Simulation summary

Mn$_{2}$Fe$_{2}$PdCo (P2/m, #10) by optPBE-vdW → density of states within about 0.2 eV of the Fermi energy 1.155 states/eV per atom, DOS spin polarization near E$_{F}$ -0.34 %, largest single-site spin moment (m$_{max}$) 3.036 Bohr magnetons
BaNiCu (P$\bar{6}$m2, #187) by DFT-r2SCAN → ρ$_{calc}$ 6.245 g cm⁻³, mean nearest-neighbour (NN) spacing 2.716 Å, unit-cell edge length a 4.182 Å, c lattice constant 4.557 Å, average distance from the Cu site to its 3 nearest neighbors 2.414 Å
AgPbBi (C2/m, #12) by N12 (remark: doubtful: the cells may differ in a second way, such as a distortion that only some of them made, so their differences needn't come from the stated change) → density of states within about 0.2 eV of the Fermi energy 0.308 states/eV per atom
Cu$_{3}$Sn (Pm$\bar{3}$m, #221) by mBEEF → density of states within about 0.4 eV of the Fermi energy 0.280 states/eV per atom
Cs2K2Mg4Bi3Sb (I4mm) by GW (G₀W₀@r2SCAN) → calculated direct band gap 1.403 eV
Be4SeTe3 (P-4m2) by DFT-PBEsol → ε(0) 8.5
HgAs$_{4}$Sb$_{4}$S (R3m, #160) by WC (remark: doubtful: it includes the strain energy of another functional's geometry) → E$_{form}$ 0.12 eV per atom
Be4Zn2S3Se3 (P3m1) by PET-OMAD-S (machine-learned potential) → elastic stiffness coefficient c$_{44}$ 37.43 GPa, Poisson's ratio (Voigt–Reuss–Hill average) 0.261, longitudinal acoustic velocity (polycrystalline average) 5.830 km s⁻¹, polycrystalline transverse sound velocity 3.314 km s⁻¹, Debye temperature from elastic wave velocities 424.5 K
PtAu4 (I4/m) by DFT-PBEsol → density of states within about 0.2 eV of the Fermi energy 0.326 states/eV per atom
BaMgCu$_{2}$P$_{2}$ (P$\bar{3}$m1, #164), biaxial ε$_{∥}$ = +0.5%, (11$\bar{2}$0) plane by DFT-r2SCAN → calculated bandgap 0.00 eV
ZrIrZnIn (F$\bar{4}$3m, #216), +2% uniaxial strain parallel to [110] by LAK (remark: doubtful: the gap is so narrow that the bands may be crossed or inverted) → calculated direct band gap 1.051 eV
Pd$_{2}$GeSi (Pmc2$_{1}$, #26) by DFT-PBEsol → density of states within about 0.2 eV of the Fermi energy 0.237 states/eV per atom, Hill-averaged shear modulus G$_{H}$ 62.41 GPa, polycrystalline Young's modulus (Hill) 165.3 GPa, Poisson's ratio (Voigt–Reuss–Hill average) 0.325, longitudinal acoustic velocity (polycrystalline average) 5.294 km s⁻¹, polycrystalline transverse sound velocity 2.698 km s⁻¹